Calculated properties

clean m-HfO2(-111), Hf atom (in C9H17HfN2; bonded to 2 N and 5 C, and to 3 O of the surface) of the adsorbed product of the step HfCp(NMe2)3 → Hf(C5H5)(NMe2)2* + NMe2*, coverage 0.76 per nm²
functional: r2SCAN ΔSCF on r2SCAN+rVV10 geometries
remark: its lab check passed, but had no case like this; the product may have lower forms; less sure for a transition metal in a compound
ΔBE(Hf 4f7/2) vs. the substrate peak: 0.09 eV
initial-state component of the Hf 4f7/2 binding energy shift with respect to the substrate line: 0.28 eV
final-state (screening) contribution to the Hf 4f7/2 binding energy shift from the substrate line: -0.19 eV

α-cristobalite SiO2(101) with 4.9 single silanols per nm², Hf atom (in Cl2HfO; bonded to O and 2 Cl, and to 2 O of the surface) of the adsorbed product of the step O-HfCl3* + O → O-HfOCl2* + Cl (earlier: HfCl4 binds at O-H and loses Cl as HCl), coverage 0.61 per nm²
functional: r2SCAN ΔSCF on r2SCAN+rVV10 geometries
remark: not checked against measurements; the product may have lower forms; less sure, as electrons probably drifted into a level that the hole pulls down; less sure for a transition metal in a compound
Hf 4f7/2 core-level shift with respect to Hf bound to 4 Cl atoms in gaseous HfCl4: -1.18 eV
final-state contribution to the Hf 4f7/2 core-level shift relative to Hf bonded to 4 Cl in gas-phase HfCl4: -0.52 eV